{"compound": "Y3Au2Zn", "space_group": "P4/mmm", "method": "PET-OMAD-S (machine-learned potential)", "lowest optical phonon at the zone centre (negative if imaginary) [cm⁻¹]": 51.14}
{"compound": "Cu2Ge3O8", "space_group": "C2/m, No. 12", "method": "PBEsol", "remark": "not the ground state", "lowest optical phonon at the zone centre (negative if imaginary) [cm⁻¹]": 144.2}
{"compound": "Mg5Rh4Pt", "space_group": "P4/mmm, No. 123", "method": "PET-MAD-S 1.6 (machine-learned potential)", "lowest optical phonon at the zone centre (negative if imaginary) [cm⁻¹]": 61.82}
{"compound": "Ru4Ir4Ni", "space_group": "I4/mmm", "method": "PBEsol", "lowest optical phonon at the zone centre (negative if imaginary) [cm⁻¹]": 128.0}
{"compound": "Fe3Co2", "space_group": "I4/mmm, No. 139", "method": "MACE-MPA-0 (machine-learned potential)", "lowest optical phonon at the zone centre (negative if imaginary) [cm⁻¹]": 160.8}
{"compound": "Ta7Mo", "space_group": "R-3m, No. 166", "method": "PET-OMat-S (machine-learned potential)", "lowest optical phonon at the zone centre (negative if imaginary) [cm⁻¹]": 74.84}
{"compound": "CdSbP", "space_group": "C2, No. 5", "method": "PBEsol", "lowest optical phonon at the zone centre (negative if imaginary) [cm⁻¹]": 45.27}
{"compound": "CoPTe", "space_group": "Pmn2_1, No. 31", "method": "PET-OMat-S (machine-learned potential)", "lowest optical phonon at the zone centre (negative if imaginary) [cm⁻¹]": 119.1}
{"compound": "Rh3Pt7", "space_group": "C2/m, No. 12", "method": "PBEsol", "lowest optical phonon at the zone centre (negative if imaginary) [cm⁻¹]": 69.84}
{"compound": "RbMgSb", "space_group": "P4/nmm, No. 129", "method": "LDA", "lowest optical phonon at the zone centre (negative if imaginary) [cm⁻¹]": 63.98}
{"compound": "SnPt2S2Se4", "space_group": "C2/m, No. 12", "method": "rVV10", "lowest optical phonon at the zone centre (negative if imaginary) [cm⁻¹]": 68.92}
{"compound": "V3Ru3Ga2", "space_group": "R3m", "method": "PBEsol", "lowest optical phonon at the zone centre (negative if imaginary) [cm⁻¹]": 122.0}
{"compound": "TiPd4Ni3Ge4", "space_group": "P-42m, No. 111", "method": "PBEsol", "lowest optical phonon at the zone centre (negative if imaginary) [cm⁻¹]": 43.19}
{"compound": "SrNi2Sb2", "space_group": "P4/nmm, No. 129", "method": "PET-OMat-S (machine-learned potential)", "lowest optical phonon at the zone centre (negative if imaginary) [cm⁻¹]": 28.44}
{"compound": "PtPdSi", "space_group": "Amm2, No. 38", "method": "PET-OMAD-S (machine-learned potential)", "lowest optical phonon at the zone centre (negative if imaginary) [cm⁻¹]": 44.37}
{"compound": "Mg4Rh5Ge", "space_group": "P4/mmm, No. 123", "method": "PBEsol", "lowest optical phonon at the zone centre (negative if imaginary) [cm⁻¹]": 60.45}
{"compound": "In4AlAsSb4", "space_group": "Imm2", "method": "SevenNet-0+D3(BJ) (machine-learned potential)", "lowest optical phonon at the zone centre (negative if imaginary) [cm⁻¹]": 29.82}
{"compound": "Pd7Ag2", "space_group": "P-31m", "method": "EAM (force field)", "lowest optical phonon at the zone centre (negative if imaginary) [cm⁻¹]": 68.47}
{"compound": "Y2Ni6B", "space_group": "Fm-3m, No. 225", "method": "PBEsol", "lowest optical phonon at the zone centre (negative if imaginary) [cm⁻¹]": 80.91}
{"compound": "Sc2PtPdGa4", "space_group": "Amm2, No. 38", "method": "PBEsol", "lowest optical phonon at the zone centre (negative if imaginary) [cm⁻¹]": 84.69}
{"compound": "CdAt2", "space_group": "R-3m", "method": "LDA", "lowest optical phonon at the zone centre (negative if imaginary) [cm⁻¹]": 14.21}
{"compound": "Y6MnSn2", "space_group": "P-62m, No. 189", "method": "PBEsol", "lowest optical phonon at the zone centre (negative if imaginary) [cm⁻¹]": 85.46}
{"compound": "Sc3ZnAl3Ge2", "space_group": "P-62m, No. 189", "method": "MACE-MPA-0 (machine-learned potential)", "lowest optical phonon at the zone centre (negative if imaginary) [cm⁻¹]": 114.5}
{"compound": "Sr3AuIn3Ge2", "space_group": "P-62m", "method": "PBEsol", "lowest optical phonon at the zone centre (negative if imaginary) [cm⁻¹]": 69.21}